1. glassy InGaZnO4, Zn atom (neighbours O at 1.94, 1.95, 1.95 and 2.22 Å; nearest metal In at 2.92 Å; 4.21 Å from the defect) at an O vacancy (charge +1; the missing O was bonded to 2 Ga and 2 Zn; nearest metals Ga at 1.6 Å, Zn at 1.9 Å, Zn at 2.4 Å, Ga at 2.4 Å and Zn at 3.5 Å): LAK on r²SCAN geometries (remark: a learned potential made the glass; this form is never the stable one in HSE06) net s spin on the atom (in its PAW sphere) 0.002 electrons, net p spin on the atom (in its PAW sphere) 0.003 electrons, net d spin on the atom (in its PAW sphere) 0.001 electrons